the gas-phase dissociative ionization e⁻ + AlMe(iPr) → Al(iPr) + CH3⁺ + 2 e⁻ was studied in PBE0-D3(BJ)//ωB97X-D3(BJ) (remark: not checked against measurements), where its thermochemical threshold energy at 0 K equals 11.99 eV.
Within r²SCAN, polar orthorhombic (Pca21) Hf0.5Zr0.5O2 with Ge on 6.25% of the cation sites ((001) film at -3% biaxial strain, one quasi-random Hf15Zr15Ge2O64 cell, lowest unconstrained path found for polarization reversal in 32 formula units) (remark: not checked against measurements) is found to have a switching barrier of 21.0 meV per formula unit.